First-principles data

According to r2SCAN+rVV10, BaHgSn (space group #194) has a LSPR quality factor −ε′/ε″ (λ = 1064 nm) of 0.00, an optical reflectivity at a wavelength of 1064 nm of 59 %, a visible light transmission (VLT) at 10 nm film thickness of 38 % and a difference in reflectivity between polarization directions at a wavelength of 1064 nm of 1 points.

At the DFT (r2SCAN) level, SrSbSe2F (space group P4/nmm) shows a LSPR quality factor −ε′/ε″ (λ = 1064 nm) of 0.00, an optical reflectivity at a wavelength of 1064 nm of 54 % and a difference in reflectivity between polarization directions at a wavelength of 1064 nm of 47 points.

According to r2SCAN+rVV10, orthorhombic TiNiSi has a LSPR quality factor −ε′/ε″ (λ = 1064 nm) of 0.00, an optical reflectivity at a wavelength of 1064 nm of 61 %, a visible light transmission (VLT) at 10 nm film thickness of 21 % and a difference in reflectivity between polarization directions at a wavelength of 1064 nm of 11 points.

At the r2SCAN+rVV10 level, BaPt (space group #63) shows a LSPR quality factor −ε′/ε″ (λ = 1064 nm) of 0.00, an optical reflectivity at a wavelength of 1064 nm of 44 %, a visible light transmission (VLT) at 10 nm film thickness of 33 % and a difference in reflectivity between polarization directions at a wavelength of 1064 nm of 16 points.